Simulation summary

When a Zr atom occupying a Nb lattice site in tetragonal Nb4O5 in P4_2/nmc (substitution level 1/16) is calculated with r2SCAN, the ΔE_sub is -1.21 eV.
We ran MS0 on In2Te in Cmcm and found that its density of electronic states g(E) within roughly 0.2 eV on either side of the Fermi level is 0.390 states/eV per atom.